Simulation summary

- am-InGaZnO4, O atom (bonded to 1 In and 3 Zn; 2.70 Å from the defect) at an O vacancy holding one H (charge -1; as H on metal; the missing O was bonded to 2 Ga and 1 Zn; nearest metals Ga at 1.9 Å, Zn at 2.1 Å, Ga at 2.7 Å, Ga at 3.1 Å and Zn at 3.4 Å): r2SCAN (remark: not checked against measurements; a learned potential made the glass; it may ionize in a larger cell; metals trap two of the electrons, and in HSE06 such forms are almost never as stable as charge +1; without the cell's charged background, about 0.2 eV higher per unit of positive charge; with the core hole its sign may differ) initial-state ΔBE(O 1s) vs. the O mean in the defect-free film 0.19 eV, initial-state O 1s core-level binding energy shift relative to the same atom in the defect-free structure -0.14 eV
- am-Ga2O3, O atom (of a hydroxyl; neighbours Ga at 1.93 Å (which has 5 O), Ga at 1.96 Å (5 O); H at 0.981 Å; 0.98 Å from the defect) at interstitial H (charge -1; as a hydroxyl; nearest metals Ga at 2.4 Å, Ga at 2.5 Å, Ga at 2.5 Å, Ga at 2.6 Å and Ga at 2.7 Å): r2SCAN (remark: not checked against measurements; a learned potential made the glass; metals trap two of the electrons, and in HSE06 such forms are almost never as stable as charge +1; includes a lasting rearrangement of the glass; without the cell's charged background, about 0.2 eV higher per unit of positive charge; with the core hole its sign may differ) initial-state ΔBE(O 1s) vs. the O mean in the defect-free film -0.29 eV, initial-state O 1s core-level binding energy shift relative to the same atom in the defect-free structure -0.59 eV
- a-InGaZnO (In:Ga:Zn = 4:2:3), O atom (neighbours Ga at 1.91 Å (which has 4 O), Zn at 2.00 Å (3 O), In at 2.13 Å (5 O); 2.35 Å from the defect) at an O vacancy holding one H (charge -1; as H on metal; the missing O was bonded to 1 In, 1 Ga and 2 Zn; nearest metals Zn at 1.6 Å, In at 2.0 Å, In at 2.2 Å, Zn at 2.3 Å and Ga at 3.0 Å): r2SCAN (remark: not checked against measurements; a learned potential made the glass; it may ionize in a larger cell; metals trap two of the electrons, and in HSE06 such forms are almost never as stable as charge +1; without the cell's charged background, about 0.2 eV higher per unit of positive charge; with the core hole its sign may differ) initial-state ΔBE(O 1s) vs. the O mean in the defect-free film -0.11 eV, initial-state O 1s core-level binding energy shift relative to the same atom in the defect-free structure -0.95 eV
- a-InGaZnO (In:Ga:Zn = 2:1:1), O atom (bonded to 3 In and 1 Zn; 3.13 Å from the defect) at interstitial H (charge -1; as H on metal; nearest metals Zn at 1.7 Å, In at 2.0 Å, Ga at 2.7 Å, In at 3.2 Å and In at 3.3 Å): r2SCAN (remark: not checked against measurements; a learned potential made the glass; usually not the lowest form at this charge; without the cell's charged background, about 0.2 eV higher per unit of positive charge; with the core hole its sign may differ) initial-state ΔBE(O 1s) vs. the O mean in the defect-free film 0.00 eV, initial-state O 1s core-level binding energy shift relative to the same atom in the defect-free structure -0.11 eV
- a-InGaZnO (In:Ga:Zn = 2:3:1), O atom (bonded to 2 Ga and 2 Zn; 2.66 Å from the defect) at an O vacancy holding one H (charge +1; as H on metal; the missing O was bonded to 1 In and 2 Ga; nearest metals Ga at 2.0 Å, In at 2.0 Å, Ga at 2.4 Å, Ga at 3.5 Å and Zn at 3.5 Å): r2SCAN (remark: not checked against measurements; a learned potential made the glass; without the cell's charged background, about 0.2 eV higher per unit of positive charge; with the core hole its sign may differ) initial-state ΔBE(O 1s) vs. the O mean in the defect-free film 0.10 eV, initial-state O 1s core-level binding energy shift relative to the same atom in the defect-free structure 0.00 eV
- a-InGaZnO (In:Ga:Zn = 3:1:2), O atom (bonded to 1 In, 1 Ga and 1 Zn; 2.71 Å from the defect) at an O vacancy holding one H (charge -1; as H on metal; the missing O was bonded to 1 In, 1 Ga and 2 Zn; nearest metals Zn at 1.9 Å, Ga at 1.9 Å, Zn at 2.4 Å, In at 3.2 Å and Ga at 3.4 Å): r2SCAN (remark: not checked against measurements; a learned potential made the glass; it may ionize in a larger cell; metals trap two of the electrons, and in HSE06 such forms are almost never as stable as charge +1; without the cell's charged background, about 0.2 eV higher per unit of positive charge; with the core hole its sign may differ) initial-state ΔBE(O 1s) vs. the O mean in the defect-free film 0.25 eV, initial-state O 1s core-level binding energy shift relative to the same atom in the defect-free structure 0.10 eV
- a-InGaZnO (In:Ga:Zn = 5:1:6), O atom (bonded to 1 In, 1 Ga and 2 Zn; 2.98 Å from the defect) at interstitial H (charge -1; as H on metal; nearest metals Zn at 1.7 Å, In at 2.0 Å, In at 2.6 Å, Zn at 3.0 Å and Ga at 3.1 Å): r2SCAN (remark: not checked against measurements; a learned potential made the glass; usually not the lowest form at this charge; without the cell's charged background, about 0.2 eV higher per unit of positive charge; with the core hole its sign may differ) initial-state ΔBE(O 1s) vs. the O mean in the defect-free film 0.14 eV, initial-state O 1s core-level binding energy shift relative to the same atom in the defect-free structure -0.17 eV
- amorphous In-Ga-Zn oxide (In:Ga:Zn = 10:1:1), O atom (bonded to 2 In and 1 Ga; 3.13 Å from the defect) at an O vacancy holding two H (charge +2; as one H on metal and a hydroxyl; the missing O was bonded to 3 In; nearest metals In at 1.8 Å, In at 2.3 Å, In at 2.3 Å, In at 3.2 Å and In at 3.6 Å): r2SCAN (remark: not checked against measurements; a learned potential made the glass; without the cell's charged background, about 0.2 eV higher per unit of positive charge; with the core hole its sign may differ) initial-state ΔBE(O 1s) vs. the O mean in the defect-free film 0.24 eV, initial-state O 1s core-level binding energy shift relative to the same atom in the defect-free structure 0.09 eV
- a-InGaZnO (In:Ga:Zn = 1:3:2), O atom (bonded to 1 Ga and 3 Zn; 3.99 Å from the defect) at an O vacancy holding one H (charge +1; as H on metal; the missing O was bonded to 1 In and 2 Ga; nearest metals Ga at 1.8 Å, In at 2.1 Å, Ga at 2.8 Å, Ga at 3.2 Å and Ga at 3.2 Å): r2SCAN (remark: not checked against measurements; a learned potential made the glass; without the cell's charged background, about 0.2 eV higher per unit of positive charge; with the core hole its sign may differ) initial-state ΔBE(O 1s) vs. the O mean in the defect-free film 0.47 eV, initial-state O 1s core-level binding energy shift relative to the same atom in the defect-free structure -0.12 eV
- a-InGaZnO (In:Ga:Zn = 2:2:1), O atom (bonded to 1 In, 1 Ga and 2 Zn; to 1 Ga and 2 Zn without the defect; 3.88 Å from the defect) at interstitial H (charge -1; as H on metal; nearest metals Zn at 1.6 Å, In at 1.9 Å, In at 3.0 Å, Zn at 3.3 Å and Zn at 3.3 Å): r2SCAN (remark: not checked against measurements; a learned potential made the glass; usually not the lowest form at this charge; includes a lasting rearrangement of the glass; without the cell's charged background, about 0.2 eV higher per unit of positive charge; with the core hole its sign may differ) initial-state ΔBE(O 1s) vs. the O mean in the defect-free film -0.26 eV, initial-state O 1s core-level binding energy shift relative to the same atom in the defect-free structure 0.29 eV
- amorphous In-Ga-Zn oxide (In:Ga:Zn = 1:1:2), O atom (bonded to 1 In and 3 Zn; 3.43 Å from the defect) at interstitial H (charge -1; as a hydroxyl; nearest metals Ga at 2.3 Å, Zn at 2.4 Å, Zn at 2.5 Å, Zn at 2.5 Å and In at 3.1 Å): r2SCAN (remark: not checked against measurements; a learned potential made the glass; it may ionize in a larger cell; metals trap two of the electrons, and in HSE06 such forms are almost never as stable as charge +1; without the cell's charged background, about 0.2 eV higher per unit of positive charge; with the core hole its sign may differ) initial-state ΔBE(O 1s) vs. the O mean in the defect-free film -0.10 eV, initial-state O 1s core-level binding energy shift relative to the same atom in the defect-free structure 0.17 eV
- a-InGaZnO (In:Ga:Zn = 4:1:1), O atom (bonded to 4 In; 2.91 Å from the defect) at interstitial H (charge -1; as a hydroxyl; nearest metals Zn at 2.2 Å, In at 2.4 Å, In at 2.6 Å, Ga at 2.7 Å and Zn at 3.2 Å): r2SCAN (remark: not checked against measurements; a learned potential made the glass; the structure isn't a minimum in HSE06; metals trap two of the electrons, and in HSE06 such forms are almost never as stable as charge +1; includes a lasting rearrangement of the glass; without the cell's charged background, about 0.2 eV higher per unit of positive charge; with the core hole its sign may differ) initial-state ΔBE(O 1s) vs. the O mean in the defect-free film 0.03 eV, initial-state O 1s core-level binding energy shift relative to the same atom in the defect-free structure 0.61 eV